Calculated properties

When a surface O atom (bonded to 2 Al, and to W of the adsorbate; 0.1 Å above the adsorbate-free surface's top heavy atom) beside the adsorbed product of the step O-H* + O-WCl4* → (O)2WCl3* + HCl (earlier: WCl5 binds at O-H and loses Cl as HCl) on hydroxylated α-Al2O3 (0001) facet with bridge-bonded OH at a surface concentration of 15.3/nm² (adsorption density 0.73 nm⁻²) is calculated with HSE06 ΔSCF on r²SCAN+rVV10 geometries (remark: its lab check passed, but had no case like this; the product may have lower forms; less sure, as electrons probably drifted into a level that the hole pulls down), the O 1s core-level binding energy (CLBE, from the surface's pre-adsorption vacuum level, aligned to one measured peak) is 534.95 eV and the oxygen 1s core-electron binding energy shift (ΔCEBE) from the same level in the substrate is 0.79 eV.
We ran HSE06 ΔSCF on r²SCAN+rVV10 geometries on a surface O atom (bonded to Hf, and to Sn of the adsorbate; level with the adsorbate-free surface's top heavy atom) beside the adsorbed product of the step O-H* + O-Sn(NMe2)3* → (O)2Sn(NMe2)2* + HNMe2 (earlier: Sn(NMe2)4 binds at O-H and loses NMe2 as HNMe2) on hydroxylated monoclinic HfO2(-111), with 2.3 terminal OH and 2.3 bridging OH per nm² (coverage 0.76 per nm²) (remark: its lab check passed, but had no case like this; the product may have lower forms) and found that its O 1s core-level binding energy (CLBE, from the surface's pre-adsorption vacuum level, aligned to one measured peak) is 534.78 eV and its oxygen 1s core-electron binding energy shift (ΔCEBE) from the same level in the substrate is -0.41 eV.
When a surface O atom (bonded to W of the adsorbate; 2.3 Å above the adsorbate-free surface's top heavy atom) beside the adsorbed product of the step WF5* → WF4* + F* (earlier: WF6 dissociates at its bond to F) on clean monoclinic ZrO2(-111) surface (adsorption density 0.75 nm⁻²) is calculated with PBEsol ΔSCF on r²SCAN+rVV10 geometries (remark: its lab check passed, but had no case like this; the product may have lower forms), the O 1s core-level binding energy (CLBE, from the surface's pre-adsorption vacuum level, aligned to one measured peak) is 536.64 eV and the oxygen 1s core-electron binding energy shift (ΔCEBE) from the same level in the substrate is 1.30 eV.
When a surface O atom (bonded to H and Si, and to S of the adsorbate; donating an H bond to O; 0.2 Å below the adsorbate-free surface's top heavy atom) beside adsorbed atomic S on α-quartz SiO2(0001) with 9.7 geminal silanols per nm² (coverage 0.70 per nm²) is calculated with HSE06 ΔSCF on r²SCAN+rVV10 geometries (remark: its lab check passed, but had no case like this; at best metastable, as a reacted form is lower), the O 1s core-level binding energy (CLBE, from the surface's pre-adsorption vacuum level, aligned to one measured peak) is 539.42 eV and the oxygen 1s core-electron binding energy shift (ΔCEBE) from the same level in the substrate is 1.44 eV.
When an O atom (bonded to H and C; donating an H bond to O) of intact adsorbed acetylacetone (enol) on β-Ga2O3 (010) surface without adsorbates (adsorption density 0.73 nm⁻²) is calculated with HSE06 ΔSCF on r²SCAN+rVV10 geometries (remark: its lab check passed, but had no case like this; the surface is metastable, as it has a lower form; at best metastable, as a reacted form is lower; a bond of the surface opens), the O 1s core-level binding energy (CLBE, from the surface's pre-adsorption vacuum level, aligned to one measured peak) is 537.34 eV and the oxygen 1s core-electron binding energy shift (ΔCEBE) from the same level in the substrate is 1.05 eV.
We ran r²SCAN ΔSCF on r²SCAN+rVV10 geometries on a surface O atom (bonded to H and Si, and to Ga of the adsorbate; donating an H bond to N; level with the adsorbate-free surface's top heavy atom) beside intact adsorbed GaEt3 on β-Si3N4(0001) with 6.0 OH and 6.0 NH per nm² (coverage 0.67 per nm²) (remark: its lab check passed, but had no case like this; the surface is metastable, as it has a lower form) and found that its O 1s core-level binding energy (CLBE, from the surface's pre-adsorption vacuum level, aligned to one measured peak) is 537.98 eV.
When a surface O atom (bonded to H and Ge, and to Zn of the adsorbate; 0.1 Å below the adsorbate-free surface's top heavy atom) beside the adsorbed product of the step O-H* + ZnEt2 → O-ZnEt* + C2H6 on Ge(100)-(2×1) slab with one OH at the same end of every dimer in a row and one H at the opposite end (adsorption density 0.78 nm⁻²) is calculated with r²SCAN ΔSCF on r²SCAN+rVV10 geometries (remark: its lab check passed, but had no case like this; the product may have lower forms), the O 1s core-level binding energy (CLBE, from the surface's pre-adsorption vacuum level, aligned to one measured peak) is 536.59 eV.